* free-standing ZrO2 slab (parent phase: antipolar orthorhombic Pbca, orientation: (001), cation layers: 6), Miller indices referred to the 10.1 × 5.3 × 5.1 Å cell, unpassivated, 1 Ti_Zr per 53 Å² surface cell, dopants in the middle layers: r2SCAN+rVV10 (remark: not checked against measurements) solution energy relative to rutile TiO2 and monoclinic ZrO2 0.500 eV per Ti, vacuum-level step change abs(ΔE_vac(doped) − ΔE_vac(undoped)) 0.03 eV
* a free-standing (001) film of 6 cation layers cut from antipolar orthorhombic (Pbca) HfO2, indexed on a 10.0 × 5.2 × 5.0 Å cell, bare, doped with 1 Ti for Hf per 52 Å² cell, dopants in the middle layers: PBEsol on r2SCAN+rVV10 geometries (remark: not checked against measurements) solution energy relative to rutile TiO2 and monoclinic HfO2 0.287 eV per Ti, vacuum-level step change abs(ΔE_vac(doped) − ΔE_vac(undoped)) 0.19 eV